Computed values

a free-standing (101) film of 6 cation layers cut from anatase (I41/amd) TiO2, 2×1 cell, bare, doped with 1 Si for Ti per 39 Å² cell, dopants in the second cation layer by LDA on r2SCAN+rVV10 geometries (remark: the same calculation in r2SCAN+rVV10 missed its lab check) → E<sub>seg</sub>(Si) relative to a mid-film site (negative means segregation is preferred) -0.069 eV per Si